Computed values

| crystal | system | functional | remark | ¹⁷O quadrupole coupling C_Q (eQV_zz/h) [MHz] |
|---|---|---|---|---|
| amorphous InGaZnO4 (a-InGaZnO4) | O atom (bonded to 3 In and 1 Zn; 3.87 Å from the defect) at an O vacancy (charge 0; the missing O was bonded to 1 In and 3 Zn; nearest metals Zn at 1.7 Å, Zn at 1.9 Å, In at 2.0 Å, Zn at 2.5 Å and Ga at 3.5 Å) | LAK on r²SCAN geometries | such values missed their lab check; a learned potential made the glass; it may ionize in a larger cell | 3.05 |